formula & system & functional & remark & result \\
\hline
InGaZnO$_{4}$ quenched into the amorphous state at 270 K ps⁻¹ & O atom (bonded to 2 Ga and 1 Zn; 3.72 Å from the defect) at an O vacancy (charge +2; the missing O was bonded to 1 Ga and 2 Zn; nearest metals Zn at 2.2 Å, Zn at 2.4 Å, Ga at 2.5 Å, Ga at 2.7 Å and Ga at 2.7 Å) & LAK on r²SCAN geometries & such values missed their lab check; a learned potential made the glass; includes a lasting rearrangement of the glass & ¹⁷O quadrupole coupling constant (C_Q) 4.24 MHz \\
amorphous multicomponent oxide with In, Ga and Zn cations in a mole ratio of 2:2:1 & O atom (neighbours In at 2.08 Å (which has 6 O), In at 2.13 Å (5 O), In at 2.14 Å (6 O), In at 2.55 Å (6 O); 2.46 Å from the defect) at interstitial H (charge -1; as H on metal; nearest metals In at 1.9 Å, In at 2.0 Å, Ga at 2.8 Å, Ga at 3.0 Å and In at 3.3 Å) & LAK on r²SCAN geometries & such values missed their lab check; a learned potential made the glass; usually not the lowest form at this charge & ¹⁷O quadrupole coupling constant (C_Q) 2.66 MHz; η (EFG) 0.25 \\